Calculated properties

hexagonal HfS$_2$ (P6$_3$/mmc), keeping the TiS$_2$ lattice | MS-PBEl | median energy of optical excitations 3.967 eV
tetragonal Ge$_2$SiN$_4$ (I$\bar{4}$2d), -2% strain applied along the [001] axis | GGA-PBEsol | median energy of optical excitations 8.471 eV | strain energy 2.568 meV/atom | longitudinal stress in uniaxial tension (+) or compression (−) -3.714 GPa
tetragonal SbOI (P4/nmm) | mTASK | median energy of optical excitations 5.543 eV
tetragonal Cd$_2$Zn$_2$SSe$_3$ (P$\bar{4}$2$_1$m) | WC | median energy of optical excitations 4.878 eV
Al6NP4As (P3m1) | GGA-PBEsol | median energy of optical excitations 4.699 eV
MoO$_3$-II (P2$_1$/m), (001) biaxial strain, ε = -1% | rev-vdW-DF2 | median energy of optical excitations 5.158 eV | strain energy 1.996 meV/atom | average in-plane stress (tensile positive) -2.458 GPa
monoclinic Ag$_6$Si$_2$O$_7$ (P2/c) | GGA-PBEsol | median energy of optical excitations 4.491 eV
rhombohedral Ga$_2$MgGeO$_6$ (R$\bar{3}$) | GGA-PBEsol | median energy of optical excitations 9.868 eV